bixbyite diindium trioxide, Br-on-O substitution, charge +2, spin 1/2, about C1 symmetry, nucleus: In with 5 O at 2.06 to 2.22 Å and 1 Br at 2.97 Å, 5.12 Å from the atom with the most spin; HSE (remark: the isotropic part lacks core polarization); isotropic hyperfine coupling constant a_iso for ¹¹⁵In -45.5 MHz; anisotropic ¹¹⁵In hyperfine interaction constant b (A∥ = a + 2b) 2.23 MHz